r²SCAN predicts that an O atom (bonded to 1 In, 1 Ga and 2 Zn; 3.50 Å from the defect) at an O vacancy (charge 0; the missing O was bonded to 1 Ga and 3 Zn; nearest metals Ga at 1.5 Å, Zn at 1.5 Å, Zn at 2.6 Å, Zn at 2.7 Å and Ga at 3.6 Å) in amorphous InGaZnO4 (remark: not checked against measurements; a learned potential made the glass; with the core hole its sign may differ) has an initial-state O 1s binding-energy shift (relative to its element's mean in the defect-free film) of 0.76 eV and an initial-state O 1s binding-energy shift (relative to the same atom without the defect) of 0.21 eV.